crystal  case  functional  remark  result
free-standing (-101) slab of monoclinic (P21/c) Hf₀.₅Zr₀.₅O₂ with 7 cation layers  bare, with alternating planes of hafnium and zirconium  one-shot HSE06 on r2SCAN+rVV10 orbitals and geometries  this method missed its lab check; the k-mesh can miss a band edge  ionisation energy (from the bulk band edge, mean of both faces) 7.44 eV
freestanding (111)-oriented film of cubic HfO₂ (P-43m, 5 cation layers thick)  surface loading of 1 HF for every 44 Å² of each face  r2SCAN+rVV10  not checked against measurements; the film left that phase as it relaxed, and what it became depends on the search; sensitive to the arrangement of H; the k-mesh can miss a band edge  ionisation energy (mean of both faces) 7.67 eV; electron affinity (mean of both faces) 2.64 eV; calculated band gap (counting any surface states) 5.03 eV
free-standing (001) slab of monoclinic (P21/c) ZrO₂ with 8 cation layers  surface loading of 2 H₂O for every 27 Å² of each face  HSE06 on r2SCAN+rVV10 geometries  this method missed its lab check; sensitive to the arrangement of H; the k-mesh can miss a band edge  ionisation energy (from the bulk band edge, mean of both faces) 7.11 eV